A substitutional Zn impurity at the Ga site adjacent to a native Ga interstitial in monoclinic Ga₂O₃ (energetically preferred configuration in each charge state) was studied in HSE06 (remark: not checked against measurements), where its Ω_rel for q = +2 with EF at the valence-band maximum equals 15.4 Å3, its V_rel (q = +2, EF = CBM) equals 30.2 Å3, its change in formation energy per unit tensile biaxial strain in the (001) plane for charge state +2 with the Fermi level at the valence band maximum equals -199 meV/% and its rate of change of formation energy with axial tensile strain, stress applied along [100] only, charge +2, electron chemical potential at the valence band maximum equals -113 meV/%.

Within ωB97M-V/SMD//B3LYP-D4 with 12 explicit outer waters, the [Mg(C₆H₅O₇)(OH)(H₂O)₂]²⁻ anion in water (octahedral, singlet, ligand bound by 1 alcohol OH and 2 carboxyl O, protonated at coordinated alcohol O; ligand, in any protonation state: citrate) is found to have a total IAO charge of the explicit outer hydration shell of -0.64 e.